2H-SiC in P63mc (temperature: 300, grain: 20) was studied in r2SCAN, where its lattice contribution to the thermal conductivity at 300 K, maximized over direction (Boltzmann equation, r2SCAN functional) equals 501.82 W/(m K), its directionally averaged lattice thermal conductivity κl at 300 K for a monoisotopic composition (Peierls–Boltzmann equation, r2SCAN) equals 537.96 W/(m K), its four-phonon scattering fraction for heat-carrying modes at 300 K from the Boltzmann transport equation with r2SCAN equals 1.2 %, its phonon mean-free-path at a normalised accumulated thermal conductivity of 0.5 at 300 K (Peierls–Boltzmann equation, r²SCAN) equals 953.8 nm, its κph,a (300 K, r2SCAN BTE) equals 501.82 W/(m K) and its lattice contribution to the thermal conductivity along b at 300 K (Boltzmann transport, r2SCAN meta-GGA) equals 501.82 W/(m K). When SiC (6H, P63mc) is measured, the thermal conductivity is 4.9 W/(cm K) (single crystal, in the basal plane, 300 K, n-type, N impurity 1e17 per cm3, longitudinal heat flow).